Computed values

Crystal, Space group, Functional, Bulk modulus B [GPa]
monoclinic Y₂Zn₂Cu intermetallic, "C2/m, #12", r2SCAN, 72